Calculated properties

DFT-PBEsol predicts that PdCoLaP2 [No. 129] has a lowest optical phonon at the zone centre (negative if imaginary) of 98.91 cm⁻¹.

DFT-PBEsol gives SnGeSSe [No. 59] a lowest optical phonon at the zone centre (negative if imaginary) of -107.8 cm⁻¹.

DFT-PBEsol predicts that Cu2SiSSe2 [No. 36] has a lowest optical phonon at the zone centre (negative if imaginary) of 54.22 cm⁻¹.

PET-OMat-S (machine-learned potential) gives Zn4HgS2Te3 [No. 8] a lowest optical phonon at the zone centre (negative if imaginary) of 24.60 cm⁻¹.

DFT-r2SCAN gives Ni8Co3 [No. 12] a lowest optical phonon at the zone centre (negative if imaginary) of 117.8 cm⁻¹.

MACE-MPA-0 (machine-learned potential) gives ZnNiPdSr [No. 160] a lowest optical phonon at the zone centre (negative if imaginary) of 61.94 cm⁻¹.

DFT-PBEsol gives Zn3NiPt [No. 15] a lowest optical phonon at the zone centre (negative if imaginary) of 60.03 cm⁻¹.

SevenNet-0 (machine-learned potential) predicts that SnAgSb [No. 216] has a lowest optical phonon at the zone centre (negative if imaginary) of 54.01 cm⁻¹.

rigid-ion Morse (force field) predicts that Mg2GeO4 [No. 70] has a lowest optical phonon at the zone centre (negative if imaginary) of -169.2 cm⁻¹.

PET-OMat-S (machine-learned potential) gives MgScIr2Ga2 [P-3m1] a lowest optical phonon at the zone centre (negative if imaginary) of 77.20 cm⁻¹.

PET-OMAD-S (machine-learned potential) predicts that AgLa2Si2 [No. 12] has a lowest optical phonon at the zone centre (negative if imaginary) of 52.41 cm⁻¹.

PET-OMat-S (machine-learned potential) predicts that PdTi5 [No. 123] has a lowest optical phonon at the zone centre (negative if imaginary) of 85.20 cm⁻¹.

DFT-PBEsol predicts that Zn4CdTe5 [No. 82] has a lowest optical phonon at the zone centre (negative if imaginary) of 53.51 cm⁻¹.

PET-OMAD-S (machine-learned potential) predicts that BeSr2P2 [No. 36] has a lowest optical phonon at the zone centre (negative if imaginary) of 79.81 cm⁻¹.

PET-OMat-S (machine-learned potential) predicts that Li6NCl3 [No. 164] has a lowest optical phonon at the zone centre (negative if imaginary) of 81.89 cm⁻¹.

MACE-MPA-0 (machine-learned potential) gives La2CoAlO6 [R-3] a lowest optical phonon at the zone centre (negative if imaginary) of 38.08 cm⁻¹.

DFT-PBEsol predicts that CuNb2Si2 [No. 71] has a lowest optical phonon at the zone centre (negative if imaginary) of 133.9 cm⁻¹.

SevenNet-l3i5 (machine-learned potential) predicts that BaPtBi3 [Pmn21] has a lowest optical phonon at the zone centre (negative if imaginary) of 11.17 cm⁻¹.

PET-OMat-S (machine-learned potential) predicts that Ga3RhCa [No. 107] has a lowest optical phonon at the zone centre (negative if imaginary) of 76.31 cm⁻¹.

SevenNet-l3i5 (machine-learned potential) predicts that In2AlF6 [C2/m] has a lowest optical phonon at the zone centre (negative if imaginary) of 18.03 cm⁻¹.

DFT-PBEsol predicts that Zn2Au5 [No. 15] has a lowest optical phonon at the zone centre (negative if imaginary) of 34.29 cm⁻¹.

DFT-PBEsol gives Ta4SnC2P [P-6m2] a lowest optical phonon at the zone centre (negative if imaginary) of 74.11 cm⁻¹.

DFT-PBEsol gives HfTiS4 [P21] a lowest optical phonon at the zone centre (negative if imaginary) of 79.57 cm⁻¹.

PET-OMAD-S (machine-learned potential) gives Al3ZnTi2 [No. 194] a lowest optical phonon at the zone centre (negative if imaginary) of 76.91 cm⁻¹.

DFT-PBEsol predicts that Hf4SbAs2P [No. 187] has a lowest optical phonon at the zone centre (negative if imaginary) of 75.37 cm⁻¹.

MACE-MPA-0 (machine-learned potential) predicts that BiSO [I4/mmm] has a lowest optical phonon at the zone centre (negative if imaginary) of 59.71 cm⁻¹.

rVV10 gives In6TeS2Se3 [No. 8] a lowest optical phonon at the zone centre (negative if imaginary) of 34.80 cm⁻¹.

PET-OMat-S (machine-learned potential) gives PdV [No. 129] a lowest optical phonon at the zone centre (negative if imaginary) of 113.9 cm⁻¹.

PET-OMat-S (machine-learned potential) predicts that Al2Ga3P2Sb3 [No. 8] has a lowest optical phonon at the zone centre (negative if imaginary) of 50.13 cm⁻¹.

MACE-MPA-0+D3(BJ) (machine-learned potential) gives Ge3As2P [No. 12] a lowest optical phonon at the zone centre (negative if imaginary) of 55.34 cm⁻¹.

PET-OMAD-S (machine-learned potential) gives In2AuBaGe [No. 107] a lowest optical phonon at the zone centre (negative if imaginary) of 54.75 cm⁻¹.

SevenNet-0 (machine-learned potential) predicts that ScZr2N3 [P-3m1] has a lowest optical phonon at the zone centre (negative if imaginary) of 122.6 cm⁻¹.